## InAlAsSb (R3m), neutral hydrogen interstitial (H<sub>i</sub>), 28 atoms per supercell
PBE results
D(E) averaged from about 0.4 eV below to about 0.4 eV above E<sub>F</sub>: 0.391 states/eV per atom

## ScTaB<sub>4</sub> (Pmmm), phosphorus incorporated on the boron sublattice (P<sub>B</sub>) (site 1 of 2), 6.25% P doping
PBEsol results
D(E) averaged from about 0.4 eV below to about 0.4 eV above E<sub>F</sub>: 0.196 states/eV per atom

## Pt<sub>3</sub>CuAl<sub>4</sub> (R3), gold incorporated on the copper sublattice (Au<sub>Cu</sub>), 1 of 4 replaced
r2SCAN+rVV10 results
remark: doubtful
D(E) averaged from about 0.4 eV below to about 0.4 eV above E<sub>F</sub>: 0.211 states/eV per atom

## Pd6Te5Se (R32)
AM05 results
D(E) averaged from about 0.4 eV below to about 0.4 eV above E<sub>F</sub>: 0.525 states/eV per atom

## IrRhCu<sub>6</sub> (P-6m2)
PBEsol results
D(E) averaged from about 0.4 eV below to about 0.4 eV above E<sub>F</sub>: 0.837 states/eV per atom

## lanthanum titanium trioxide (I4/mcm)
r2SCAN results
D(E) averaged from about 0.4 eV below to about 0.4 eV above E<sub>F</sub>: 0.450 states/eV per atom

## GaAl (R-3m)
PBEsol results
D(E) averaged from about 0.4 eV below to about 0.4 eV above E<sub>F</sub>: 0.392 states/eV per atom

## Ti3VAl2C2 (P3m1), Ta substituting for Ti (site 3 of 3), 1 in 12
LDA results
D(E) averaged from about 0.4 eV below to about 0.4 eV above E<sub>F</sub>: 0.462 states/eV per atom